First-principles data

compound; case; method; remark; In 3d5/2 core-level binding energy (CLBE, from the surface's pre-adsorption vacuum level, aligned to one measured peak) [eV]
pristine am-InGaZnO4 surface; "surface In atom (bonded to 3 O, and to C of the adsorbate; 0.6 Å below the adsorbate-free surface's top heavy atom) beside reacted AlMe3 (split into C2H6Al (on O and Zn) and CH3 (on In)), adsorption density 0.86 nm⁻²"; HSE06 ΔSCF on r²SCAN+rVV10 geometries; "its lab check passed, but had no case like this; one small patch, and a learned potential made the glass; its calibration, in a metal, may not carry over; other products may be lower"; 450.13